Computed values

Formula & Space group & Case & Functional & Remark & Result \\
\hline
the aqueous oxidation of the Si-Si bond of SiH(SiH3)2-SiH3 (a cluster model of silicon) by H2O2 & - & no further explicit waters, etchant at 1 mol/L, one-step oxidation & ωB97M-V/SMD//B3LYP-D4 & this method missed its lab check & gas-phase electronic part of the Gibbs energy barrier at 25 °C 159.1 kJ/mol; continuum solvation part of the Gibbs energy barrier at 25 °C -47.1 kJ/mol; zero-point part of the Gibbs energy barrier at 25 °C 6.1 kJ/mol; thermal enthalpy part of the Gibbs energy barrier at 25 °C -0.8 kJ/mol; entropic (-TΔS) part of the Gibbs energy barrier at 25 °C 42.2 kJ/mol \\
beta-Si3N4 & P63/m & Mg on Si's site next to Si on N's site, on the N site with 3 Si neighbours at a mean 1.73 Å, net spin 1 μB at charge 0 and 0 μB at charge -1, in a metastable form at charge 0 & r2SCAN + one-dimensional multiphonon theory with HSE06 coupling & it has rearranged away from the named sites; such values missed their lab check badly, and real capture can be far faster & direct multiphonon capture cross-section at 300 K (electron capture at charge 0) 1e-19 cm² \\
m-HfO2 & - & boron incorporated on the hafnium sublattice, charge +3, B relaxed off the site, like an interstitial beside a vacancy, no free-carrier scattering, 1e20 defects/cm³, averaged over directions & PBEsol (partly with r2SCAN force constants) + T-matrix and Boltzmann transport & the same calculation in r2SCAN missed its lab check on dopants that give free carriers; the defect's scattering is probably a little low; the host's anharmonic force constants fit less well than usual & lattice thermal conductivity at 300 K (free paths limited by boundaries to 20 nm) 4.17 W/(m K); lattice thermal conductivity at 300 K (free paths limited by boundaries to 100 nm) 5.97 W/(m K); lattice thermal conductivity at 300 K (free paths limited by boundaries to 1000 nm) 8.12 W/(m K) \\
BN & F-43m & B knock-on, bonded to 4 N, 184-atom cell at 0 K, kicked along [-1 1 0.2], 43° from pointing at a bonded neighbour, on a line that passes 0.3 Å from the B atom 2.5 Å ahead & r2SCAN molecular dynamics & not checked against measurements; from the kinematics of one head-on collision with a free atom & minimum H ion energy to give the threshold recoil (for any lasting damage) 359 eV; minimum He ion energy to give the threshold recoil (for any lasting damage) 142 eV; minimum B ion energy to give the threshold recoil (for any lasting damage) 112 eV; minimum F ion energy to give the threshold recoil (for any lasting damage) 121 eV; minimum Ar ion energy to give the threshold recoil (for any lasting damage) 167 eV; minimum As ion energy to give the threshold recoil (for any lasting damage) 254 eV \\
clean Pt(111) & - & reaction Co(C5H5)(CO)* → Co(C5H5)* + CO* (further dissociation; following CoCp(CO)2 → Co(C5H5)(CO)* + CO*; the grafted Co is bonded to three Pt of the surface), 1.07 nm² cell & r2SCAN+rVV10 & its electronic state is in doubt & Co-C distance at the transition state (a bond that the reaction breaks) 2.57 Å; lower bound on the transition state's imaginary frequency 129 cm-1 \\
a-InGaO (In:Ga = 1:5) & - & O atom (bonded to 3 Ga at 1.83 to 1.95 Å) (the highest in coupling of 3 such), defect-free, quenched sample 7 & r2SCAN & such values missed their lab check; a learned potential made the glass; the sign means little, as η is near 1 & quadrupole coupling C_Q of ¹⁷O 5.67 MHz; field-gradient asymmetry η 0.91 \\
otherwise H-covered diamond(001)-2×1 & - & reaction SiH2(g) → SiH2* (addition to dangling bonds; the Si atom bridges the two sites) at the two atoms of one dimer (bare C and bare C), 1.01 nm² cell & rev-vdW-DF2//r2SCAN+rVV10 & not checked against measurements; a structure isn't fully relaxed & reaction energy (from the separated reactants to the product) -3.81 eV \\
TaC (tantalum carbide) & Fm-3m & vanadium at an interstitial site & r2SCAN & - & Bader charge of V 1.04 e; magnetic moment of V 0 μB; relaxation volume 20.4 Å³; shortest V-C distance 1.93 Å; shortest V-Ta distance 2.35 Å \\
the gas-phase ligand exchange Rh(acac)(cod) + Al(CH3)2Cl → Rh(cod)Cl + Al(acac)(CH3)2 & - & acac: acetylacetonate, cod: 1,5-cyclooctadiene & PW6B95-D3(BJ)//ωB97X-D3(BJ) & not checked against measurements & transition-state enthalpy at 298 K (relative to the separated reactants, singlet path, step 2 of 2) -86.5 kJ/mol \\
dissociation of adsorbed SiCl2OCH3 into adsorbed CH3O and SiCl2 on Si-terminated ZrSi2(021) (lattice parameters c < a < b) & - & - & harmonic transition-state theory on r2SCAN+rVV10//rev-vdW-DF2 & the same calculation in rev-vdW-DF2 missed its lab check on barriers & log10 of the forward rate constant in s⁻¹ (200 °C) -0.2; log10 of the forward rate constant in s⁻¹ (300 °C) 2.0; log10 of the forward rate constant in s⁻¹ (400 °C) 3.6; log10 of the backward rate constant in s⁻¹ (300 °C, per site at unit coverages) -0.4 \\
bilayer of α-In2Se3-type Al2Te3 (fourfold side down) on α-In2Se3-type Al2Te3 (fourfold side up) sliding from AcBbA BaAcB to AcBbA CbBaC stacking & - & sites lettered from the bottom, anions in capitals & optB86b-vdW & not checked against measurements; sensitive to the choice of valence shells; a change to the β form may be easier than sliding & sliding barrier (out of AcBbA CbBaC stacking) 22.62 meV per unit cell; sliding barrier per area (out of AcBbA CbBaC stacking) 1.562 meV/Å²; sliding barrier (out of AcBbA BaAcB stacking) 16.62 meV per unit cell \\
wurtzite AlN & - & pair made of hydrogen at an interstitial site and boron incorporated on the aluminum sublattice, net spin 1 μB at charge 0 and 0 μB at charge -1, in a metastable form at charge -1 & r2SCAN & one charge is never the lowest (negative U); such values missed their lab check & emission width at 0 K (hole capture at charge -1) 0.76 eV \\